Computed values

At the HSE06 (relaxed in HSE06) level, the F_O defect in a-In-Ga-O (In/Ga = 3/1) (on a fourfold O site with Ga (1.84, 1.98 Å) and In (2.24, 2.43 Å) neighbors in the pristine host, Fermi energy at the conduction band edge, with respect to ½F$_2$ and ½O$_2$) (remark: a learned potential made the glass; not checked against measurements; one site in one model) shows a formation energy (charge +1) of -0.95 eV and a formation energy (charge -1) of 1.72 eV.
According to HISS, an interstitial Ir atom ($\mathrm{Ir_{i}}$) in α-quartz silica (space group P3$_2$21) (overall spin moment 1 μB when the defect charge is 0, 0 μB when it is -1) (remark: such values missed their lab check) has a vertical emission energy if radiative (electron capture at charge 0) of 1.43 eV, a vertical photoionization energy (electron release from charge -1) of 4.09 eV, a vertical emission energy if radiative (hole capture at charge -1) of 4.88 eV and a vertical photoionization energy (hole release from charge 0) of 7.54 eV.
At the HISS level, O vacancy near the amorphous HfO$_2$/amorphous Al$_2$O$_3$ interface (distance to interface 2 = 0.5 Å, in a-Al$_2$O$_3$, neighbors 2 × Al, 1 × Hf, E$_F$ − E$_{VBM}$(a-HfO$_2$) = 0, μ from the O$_2$ molecule) (remark: one site in one model; not checked against measurements) shows a formation energy (charge +1) of 2.52 eV, a formation energy (charge 0) of 5.97 eV, a formation energy (charge -1) of 11.75 eV and a formation energy (charge -2) of 17.36 eV.
At the LAK + Landauer transport level, the Rh/ZrN/Rh trilayer of fcc Rh(111) and rock-salt ZrN(001), the ZrN being 4 atomic planes thick (bottom/middle/top, surface cell ratio 5:3:5, ε$_{max}$ = 1.6%, in-plane rotation of close-packed rows between adjacent crystals 14° (lower interface), 14° (upper interface), leads co-oriented) (remark: the same calculation in r2SCAN missed its lab check on sharp joins of pure metals; an idealized interface) shows a specific resistance of 21.8 fΩ m², a mean electron reflection probability of 98.0 % and a Landauer conductance per area of 0.04487 ×10¹⁵ S/m².
According to ωB97X-D3(BJ), gaseous GeEtCl⁺ (doublet, cation of: chloro(ethyl)germanium) has a zero-point energy of 1.790 eV.
According to HSE06 on r²SCAN geometries, an O atom (bonded to 2 In and 2 Zn; 3.23 Å from the defect) at interstitial H (charge -1; as a hydroxyl; nearest metals Zn at 2.4 Å, Zn at 2.4 Å, In at 2.5 Å, In at 2.6 Å and Zn at 3.4 Å) in amorphous indium zinc oxide with an atomic In:Zn ratio of 1:3 (remark: such values missed their lab check; a learned potential made the glass; it may ionize in a larger cell; metals trap two of the electrons, and in HSE06 such forms are almost never as stable as charge +1) has a quadrupole coupling C_Q of ¹⁷O of -1.49 MHz.
According to LAK on r²SCAN geometries, an O atom (bonded to 3 Ga and 1 Zn at 1.88 to 2.18 Å) in amorphous indium gallium zinc oxide with an atomic ratio of In:Ga:Zn = 1:3:2 (no defects, quench #7) (remark: such values missed their lab check; a learned potential made the glass) has a quadrupole coupling C_Q of ¹⁷O of -1.78 MHz.
At the DFT (r2SCAN) level, a vacancy of Hf next to interstitial H in HfSiO4 (space group I41/amd) (charge -1, C1 symmetry) (remark: further local modes may be missing) shows a bond length H-O (at the defect) of 0.978 Å, a distance H···O (to the nearest acceptor that the defect's H faces) of 2.103 Å, a bond length O-O (at the defect) of 1.487 Å and a net spin moment of 0 μB.